Task: estimate the r2SCAN-D4//ωB97X-D3(BJ) result for the gas-phase silylation BCl3 + SiH4 → BCl2SiH3 + HCl (remark: not checked against measurements).
Answer: reaction enthalpy at 298 K 93.4 kJ/mol

Task: estimate the ωB97M-V//PBE0-D3(BJ) result for the gas-phase reaction Zn(OiPr)2 + H2S → Zn(OiPr)(SH) + iPrOH (remark: not checked against measurements).
Answer: reaction enthalpy at 298 K -56.1 kJ/mol, Gibbs energy of reaction at 298 K and 1 bar -67 kJ/mol, Gibbs energy of reaction at 500 K and 1 bar -76 kJ/mol and Gibbs energy of reaction at 700 K and 1 bar -86 kJ/mol

Task: estimate the r2SCAN+rVV10//PBE0-D3(BJ) result for the gas-phase reaction Al(CH3O)Cl2 → AlHCl2 + HCHO (remark: not checked against measurements).
Answer: reaction enthalpy at 298 K 223.7 kJ/mol

Task: estimate the ωB97M(2)//PBE0-D3(BJ) result for the gas-phase reaction Al(CH3CH(CH2)CH3)2(Me-amd) → AlH(CH3CH(CH2)CH3)(Me-amd) + CH3C(CH2)CH3 (Me-amd: N,N'-dimethylacetamidinate) (remark: not checked against measurements).
Answer: reaction enthalpy at 298 K 104.6 kJ/mol

Task: estimate the r2SCAN-D4//PBE0-D3(BJ) result for the gas-phase reaction B(OtBu)3 + H2O → B(OH)(OtBu)2 + tBuOH (remark: not checked against measurements).
Answer: reaction enthalpy at 298 K -1.6 kJ/mol

Task: estimate the PW6B95-D3(BJ)//ωB97X-D3(BJ) result for the gas-phase proton-transfer reaction ZnCl2 + H2O2 → Zn(OOH)Cl + HCl.
Answer: reaction enthalpy at 298 K 91.4 kJ/mol

Task: estimate the r2SCAN-D4//PBE0-D3(BJ) result for the gas-phase reaction Sn(NMe2)4 + H2O → Sn(NMe2)3(OH) + HNMe2 (remark: not checked against measurements).
Answer: reaction enthalpy at 298 K -29.4 kJ/mol

Q: What does ωB97M(2)//PBE0-D3(BJ) give for the gas-phase reaction CH3NCNCH3 → CH3NCN + CH3?
A: The reaction enthalpy at 298 K is 295.1 kJ/mol.